Simulation summary

## wurtzite aluminum nitride, electron transport
PBEsol on HSE06 bands results
carrier drift mobility (300 K): 770 cm²/(V s)
μw (300 K): 130 cm²/(V s)
diffusivity at 300 K: 20 cm²/s
carrier momentum relaxation time τm at T = 300 K: 140 fs
percent of resistivity from LA and TA phonons (rounded to the nearest 5%): 55
modeled maximum power factor at 300 K: 22 μW/(cm K²)